Calculated properties

| formula | space group | functional | ΔE_f [eV atom⁻¹] |
|---|---|---|---|
| Ba2LaF8 | Immm | DFT-r2SCAN | -3.9 |
| orthorhombic Ba₅In₂Sb₆ | Pbam, No. 55 | r²SCAN+rVV10 | -1.1 |